DFT results

amorphous Ga2O3 (a-Ga2O3), O atom (bonded to 3 Ga; to 2 Ga without the defect; 2.92 Å from the defect) at an O vacancy (charge +2; the missing O was bonded to 3 Ga; nearest metals Ga at 1.8 Å, Ga at 2.5 Å, Ga at 2.5 Å, Ga at 2.5 Å and Ga at 3.1 Å) | LAK on r2SCAN geometries (remark: such values missed their lab check; a learned potential made the glass; includes a lasting rearrangement of the glass) | C_Q(¹⁷O): 5.06 MHz